crystal; symmetry; functional; result
MgPbCdSnTe₄; #10; HSE; volume 30.3 Å³ per atom
Na2YAgI5Br; P1; r²SCAN; "shear modulus (Hill average) 5.16 GPa; Young's modulus (Hill average) 13.67 GPa; highest zone-centre vibration of the computed cell 187.8 cm⁻¹; Poisson's ratio (Hill average) 0.325; longitudinal speed of sound in a polycrystal 2.180 km/s; transverse speed of sound in a polycrystal 1.109 km/s"
Ba₂ZnIn₃; #8; GGA-PBEsol; "density of states within about 0.2 eV of the Fermi level 0.536 states/eV per atom; shear modulus (Hill average) 22.55 GPa; Young's modulus (Hill average) 55.71 GPa; Drude plasma energy (mean over directions) 2.991 eV; resistivity times mean free path, ρλ (mean over directions) 26.41 10⁻¹⁶ Ω m²; Poisson's ratio (Hill average) 0.235"
cobalt monosilicide; #62; GGA-PBEsol; density of states within about 0.2 eV of the Fermi level 0.593 states/eV per atom